Calculated properties

## (101) surface of α-cristobalite SiO₂ with 4.9 Q³ silanols/nm², gain peak (mostly the O-H stretch of weakly hydrogen-bonded OH bonded to Si) in the infrared difference spectrum (after less before, reacting groups only, field normal to the surface, 20 cm-1 line width) of the step O-HfBr3* + H → O-HfBr2* + HBr (earlier: HfBr4 binds at O-H and loses Br as HBr), 1.6 nm² surface cell
r2SCAN+rVV10 results
remark: such values missed their lab check in r2SCAN+rVV10; the product may have lower forms
harmonic wavenumber: 3572 cm-1